Calculated properties

According to r2SCAN+rVV10, a Hf atom (bonded to 4 N, and to Si and Ni of the surface) of intact adsorbed Hf(NMe2)4 on NiSi(010) (clean surface, Pnma indexing, b = shortest axis) (adsorbate coverage of 0.44 per nm²) (remark: the thin slab distorts; the surface is metastable, as it has a lower form; partly dissociated, with a bond stretched by over 18%) has a shortest Hf-N bond distance of 2.04 Å, a distance from Hf to its farthest bonded N neighbor of 2.41 Å, a hafnium–silicon bond distance to the surface of 2.96 Å, a hafnium–nickel bond distance to the surface of 2.99 Å and a height h above the top non-H atom of the adsorbate-free slab of 2.2 Å.